Calculations on D1a Ni4W with DFT (r2SCAN) yield a B_0 of 262 GPa.
With DFT (r2SCAN), we obtain for AlAgRu3Ta3 (space group Pmm2) (on the lattice of Mo3Ru3AgAl) a B_0 of 280 GPa.
Calculations on InSc4YN6 (space group P3m1) with MACE-MPA-0 (machine-learned potential) yield a B_0 of 180 GPa.
With DFT-PBEsol, we obtain for GaNbTiHf (space group P4mm) (on the lattice of HfTiNbSn) a B_0 of 90 GPa.